{"compound": "SrPbCd2O2S2", "space_group": "P3m1, No. 156", "system": "using the SrPbZn2O2S2 cell parameters", "method": "r2SCAN+rVV10", "frequency of the lowest Γ-point optical mode (negative values denote imaginary frequencies) [cm⁻¹]": 29.97}